At the PBE level, Sn₃SiS₈ [No. 47] shows a density of 3.881 g cm⁻³, an average distance from each atom to its closest neighbor of 2.471 Å, a unit-cell edge length a of 3.680 Å, a cell parameter along the b axis of 8.582 Å, a cell parameter along the c axis of 8.681 Å and an average distance from the S site to its first coordination shell of 2.577 Å.